ordered SrMg$_{0.25}$Zn$_{0.75}$ in I4$_1$/amd by r2SCAN => formation energy -0.1 eV/atom
C$_{30}$H$_{20}$ in P$\bar{1}$, under 1 GPa pressure by HISS => calculated smallest direct gap 2.240 eV
HfCa$_2$Se$_4$ in P2$_1$/m by PBEsol => volume 27 Å³/atom
ZnPb$_5$Se$_6$ in C2/m, uniaxially strained by +3% along [001] by r2SCAN => mean electron effective mass 0.19 m_e
AlMg$_2$Si$_2$ in Immm by r2SCAN => volume 18 Å³/atom
Bi$_2$CuAgBa in P4/nmm by HSE12 => volume 27 Å³/atom
Sn$_4$VTe$_{10}$ in P$\bar{3}$m1 by PBEsol+DMFT => largest lasting moment of a d shell in the paramagnet 2.643 μB, largest instantaneous moment of a d shell 2.931 μB
CoLiNaS$_2$ in Cm by B3PW91 => calculated band gap 3.0 eV
GaIn$_5$P$_5$Sb in Pmm2 by r2SCAN => lattice constant a 4.193 Å, lattice constant b 4.195 Å, lattice constant c 17.84 Å, density 4.870 g/cm³, mean distance to the nearest neighbour 2.547 Å
GaTlLi$_2$Se$_2$Te$_2$ in P1 by PET-OMAD-S (machine-learned potential) => lowest optical phonon at the zone centre (negative if imaginary) 29.14 cm⁻¹
C$_{12}$H$_{11}$Cl$_3$CoN$_6$ in P$\bar{1}$, under 1 GPa pressure by r2SCAN+D3(BJ) => net magnetic moment 0.1 μB/atom
Rb$_2$SnPbAsBi in Pm by PET-OMat-S (machine-learned potential) => volume 40 Å³/atom